Task: estimate the LC-ωPBE-D3(BJ)/SMD//B3LYP-D4 with no outer waters result for the aqueous equilibrium [B(OH)4]⁻ + C3H4O4 ⇌ [B(C3H2O4)(OH)2]⁻ + 2 H2O (ligand, in any protonation state: malonate) (remark: not checked against measurements, and ωB97M-V/SMD's mean absolute error on binding constants is 8.1 log units).
Answer: log10 of the equilibrium constant at 25 °C 12.4

Q: What does PBE0-D3(BJ)//ωB97X-D3(BJ) give for gaseous IrH2 (name: iridium dihydride) (remark: not checked against measurements)?
A: The vertical ionization energy is 8.82 eV, the adiabatic ionization energy is 8.77 eV and the vertical electron affinity is 0.80 eV.

Task: estimate the rev-vdW-DF2 result for the reaction MoH2Cp2* → MoH2(cyclo[CCHCHCHCH])(Cp)* + H* on Mo(110) precovered with 11.4 H per nm² (slab cell with a surface area of 1.75 nm²) (remark: this method missed its lab check on clean surfaces' barriers; an adsorbed state may be short-lived; the barrier may be far too high, as the path may not begin at the reactant's lowest pose).
Answer: activation barrier from the adsorbed reactant 1.00 eV

Task: estimate the r2SCAN result for an H atom (neighbours Zn at 1.68 Å (which has 3 O), In at 1.88 Å (5 O); nearest O at 2.73 and 2.77 Å) at an O vacancy holding one H (charge 0; as H on metal; the missing O was bonded to 3 In and 1 Zn; nearest metals Zn at 1.9 Å, In at 2.2 Å, In at 2.8 Å, In at 3.4 Å and Zn at 3.8 Å) in a-InGaZnO (In:Ga:Zn = 1:1:2) (remark: a learned potential made the glass; this form is never the stable one in HSE06).
Answer: net s spin on the atom (in its PAW sphere) 0.003 electrons

Q: What does HSE06 give for the Bi<sub>Ge</sub> defect in zinc blende GeSi in F-43m (each chemical potential set to the energy per atom of the pure element) (remark: not checked against measurements)?
A: The formation energy with Fermi level in mid gap is 1.50 eV, the most stable charge with Fermi level in mid gap is 1 e and the formation energy with Fermi level at valence band top (charge +1) is 0.95 eV.

Task: estimate the r2SCAN+rVV10 result for polar orthorhombic HfO<sub>2</sub> with Si substituting for 9.38% of the cations (σ = 0, single SQS configuration, Hf<sub>29</sub>Si<sub>3</sub>O<sub>64</sub>) (remark: the polar phase is strongly distorted).
Answer: effective coordination number of Si 5.4, mean bond length of Si 1.794 Å, effective coordination number of Hf 6.2, mean bond length of Hf 2.108 Å, effective coordination number of O 2.9 and mean bond length of O 2.055 Å

Q: What does transition-state theory on r2SCAN+rVV10 give for the reaction O-H* + Ta(NtBu)(NMe2)3 → O-Ta(NHtBu)(NMe2)3* (Ta(NtBu)(NMe2)3 = (tert-butylimido)tris(dimethylamido)tantalum) on methylated amorphous SiO<sub>2</sub> with 2.8 × 10¹⁴ Si-CH<sub>3</sub>/cm² and 1.4 × 10¹⁴ OH/cm² (SiOCH model) (cell footprint 1.45 nm², gas pressure set to 10 Pa) (remark: this method missed its lab check on sticking probabilities; one patch of a glass that a learned potential made; the slab may have a lower form; with estimated vibrations)?
A: The log10 of the prefactor of the reaction from the adsorbed state in s⁻¹ (250 °C) is 13.1 and the log10 of the rate constant of the reaction from the adsorbed state in s⁻¹ (250 °C) is 10.4.

Task: estimate the transition-state theory on r2SCAN+rVV10 result for the reaction C4H9S* + NH3 → BuSH + NH2* at a full inhibitor layer of butanethiol (bound by BuSH → C4H9S* + ½ H2; 5.7 per nm²) on bare Ru(0001) (1.57 nm² cell, gas at 10 Pa) (remark: this method missed its lab check on layers' densities and losses; a higher saddle may lie on the way; includes a rearrangement of the surface).
Answer: Arrhenius activation energy of the reaction from the adsorbed state (250 °C) 1.21 eV, log10 of the prefactor of the reaction from the adsorbed state in s⁻¹ (250 °C) 12.9 and log10 of the rate constant of the reaction from the adsorbed state in s⁻¹ (250 °C) 1.3

Q: What does r2SCAN+rVV10 with HSE06 band edges + a hydrogenic model with r2SCAN's band mass give for the Cu<sub>i</sub> defect in hexagonal CdSe (best-case growth conditions for incorporation, μ_Cu = 0 eV with the elemental standard state as zero) (remark: a lower state may be missing; not checked against measurements)?
A: The formation energy with Fermi level at valence band top (charge 0) is 1.45 eV.

Q: What does ωB97M-V//ωB97X-D3(BJ) give for the removal of one hydrogen atom from an isolated CHBrI<sub>2</sub> molecule to leave CBrI<sub>2</sub> (remark: not checked against measurements)?
A: The bond dissociation energy at 0 K is 3.92 eV.

Task: estimate the rev-vdW-DF2//r2SCAN+rVV10 result for the reaction SiMe3(NMe2) → SiC5H15N(H)* (in which the surface's O-H bond parts, with what it took from the surface in brackets; SiMe3(NMe2) = (dimethylamino)trimethylsilane) on a-TiO<sub>2</sub> with an OH site density of 4.1 sites/nm² (in-plane cell area 1.46 nm²) (remark: not checked against measurements; one patch of a glass that a learned potential made).
Answer: reaction energy (from the separated reactants to the adsorbed products) -1.48 eV

Q: What does r2SCAN+rVV10//rev-vdW-DF2 give for AlH<sub>2</sub>I adsorbed on IrAl(110) exposing both Al and Ir atoms (remark: the same calculation in rev-vdW-DF2 missed its lab check on binding energies; a bond is so stretched that an adsorbate may be little more than its pieces)?
A: The harmonic free energy of adsorption at 10 Pa (200 °C) is -2.97 eV, the harmonic free energy of adsorption at 10 Pa (300 °C) is -2.71 eV and the harmonic free energy of adsorption at 10 Pa (400 °C) is -2.45 eV.

Q: What does PBE0-D3(BJ) give for gaseous MoCl3?
A: The energy of the broken-symmetry doublet relative to the quartet is 64.0 kJ/mol.

Task: estimate the LAK on r2SCAN geometries result for a Ga atom (bonded to 5 O; 2.47 Å from the defect) at interstitial H (charge -1; as a hydroxyl; nearest metals Ga at 2.5 Å, Ga at 2.6 Å, Ga at 2.6 Å, Ga at 2.6 Å and In at 2.6 Å) in a-InGaZnO (In:Ga:Zn = 1:2:1) (remark: such values missed their lab check; a learned potential made the glass; metals trap two of the electrons, and in HSE06 such forms are almost never as stable as charge +1).
Answer: quadrupole coupling C_Q of ⁷¹Ga -20.9 MHz

Task: estimate the PBEsol ΔSCF on r2SCAN+rVV10 geometries result for a C atom (bonded to H, C and S, and to Ti of the surface; one of 2 alike) of intact adsorbed thiophene on bare TiN(100) (coverage 0.86 per nm²) (remark: not checked against measurements).
Answer: core-level C 1s binding-energy shift (relative to C bonded to H, C and S in gaseous thiophene, after adding the adsorbate-free surface's work function) -3.63 eV

Task: estimate the r2SCAN-D4//ωB97X-D3(BJ) result for the gas-phase dissociative electron attachment e⁻ + Mo(NtBu)2(OH) → Mo(NtBu)(OH)⁻ + NtBu (remark: not checked against measurements).
Answer: thermochemical threshold energy at 0 K 3.87 eV